Calculated properties

When the band of the skeletal bend at N bonded to two C and Hf (mixed with the skeletal bend at Hf bonded to three N and Si; the higher in wavenumber of 2 such; 2 modes per cell) at the reacting site after the step Si-H* + Hf(NEtMe)4 → Si-Hf(NEtMe)3* + HNEtMe on H-terminated Si(100)-(2×1) (one H per dimer atom) (computational cell 1.2 nm² in area) is calculated with r²SCAN+rVV10 (remark: the product may have lower forms), the band composition (share of the assigned motion) is 44 %.
We ran r²SCAN+rVV10 on the band of the rock of CH3 bonded to Si (mixed with the antisymmetric Si-C stretch of CH3 bonded to Si; the 2nd highest in wavenumber of 3 such; 2 modes per cell) at the reacting site after the step N-H* + SiMe2(NMe2)2 → N-SiMe2(NMe2)* + HNMe2 on β-Si₃N₄(0001) with NH₂ and NH coverages of 6.0 and 6.0 nm⁻² (computational cell 1.5 nm² in area) (remark: the product may have lower forms) and found that its band composition (share of the assigned motion) is 63 %.
When the band of the skeletal bend at CH bonded to two C and Hf (mixed with the bend of CH bonded to two C and Hf; skeletal bend at Hf bonded to five C, N and two O; 2 modes per cell) at the reacting site after the step O-H* + O-Hf(C5H5)(NMe2)2* → (O)2Hf(C5H5)(NMe2)* + HNMe2 (earlier: HfCp(NMe2)3 binds at O-H and loses NMe2 as HNMe2) on OH-terminated amorphous SiO₂ (4.1 OH nm⁻²) (computational cell 1.5 nm² in area) is calculated with r²SCAN+rVV10 (remark: one small patch, and a learned potential made the glass; the product may have lower forms), the band composition (share of the assigned motion) is 51 %.
When the band of the rock of SiH3 bonded to C (mixed with the motion of the slab's own bonds; the higher in wavenumber of 2 such; one mode per cell) at the reacting site after the step SiH4(g) → SiH3* + H* (at two bonded surface atoms (bare Si and bare C)) on otherwise H-saturated 4H-SiC(112̄0) surface (computational cell 1.1 nm² in area) is calculated with r²SCAN+rVV10 (remark: the product may have lower forms), the band composition (share of the assigned motion) is 68 %.
We ran r²SCAN+rVV10 on the band of the rock of CH3 bonded to C (the lower in wavenumber of 2 such; 2 modes per cell) at the reacting site after the step O-H* + Hf(MeCp)2Me(OMe) → O-Hf(MeCp)2(OMe)* + CH4 on hydroxylated α-Al₂O₃(0001) (15.3 bridging OH/nm²) (computational cell 1.4 nm² in area) (remark: the product may have lower forms) and found that its band composition (share of the assigned motion) is 65 %.
When the band of the wag of CH2 bonded to C and N (mixed with the umbrella of CH3 bonded to C; 3 modes per cell) at the reacting site after the step O-H* + Hf(NEtMe)4 → O-Hf(NEtMe)3* + HNEtMe on OH/H-terminated Ge(100)-(2×1) (one of each per dimer, all OH on the same side of the dimer row) (computational cell 1.3 nm² in area) is calculated with r²SCAN+rVV10 (remark: the product may have lower forms), the band composition (share of the assigned motion) is 51 %.
When the band of the antisymmetric Hf-O stretch of O bonded to three Hf (mixed with the antisymmetric Hf-O stretch of O bonded to two Hf; skeletal bend at Hf bonded to seven O; one mode per cell) at the reacting site before the step (O)2HfCl2* + H2O → (O)2HfCl(OH)* + HCl (earlier: HfCl4 binds at O-H and loses Cl as HCl, then the grafted group loses Cl as HCl to another O-H) on OH-covered monoclinic HfO₂(1̄11) (2.3 terminal OH nm⁻², 2.3 bridging OH nm⁻²) (computational cell 1.3 nm² in area) is calculated with r²SCAN+rVV10 (remark: less sure, as it couples to atoms that were held), the band composition (share of the assigned motion) is 46 %.